pristine cobalt (0001) substrate, surface Co atom (bonded to 9 Co, and to F and Mo of the adsorbate; level with the adsorbate-free surface's top heavy atom) beside reacted MoF6 (split into F5Mo (on Co) and F (on Co)), at a coverage of 1.19/nm² by r2SCAN ΔSCF on r2SCAN+rVV10 geometries (remark: its lab check passed, but had no case like this; other products may be lower; about the mean of a spin-split line) → XPS chemical shift of Co 2p3/2 from the substrate component -0.09 eV, Co 2p3/2 initial-state shift vs. the substrate line 0.09 eV, final-state (screening) contribution to the Co 2p3/2 binding energy shift from the substrate line -0.18 eV
bare CoSi2(111), ending in a Si-Co-Si trilayer, surface Co atom (bonded to 7 Si, and to Mo of the adsorbate; 0.2 Å below the adsorbate-free surface's top heavy atom) beside reacted MoF6 (split into F4Mo (on Co and Si) and 2 × F (on Si)), coverage 0.91 per nm² by PBEsol ΔSCF on r2SCAN+rVV10 geometries (remark: its lab check passed, but had no case like this; other products may be lower) → XPS chemical shift of Co 2p3/2 from the substrate component 0.52 eV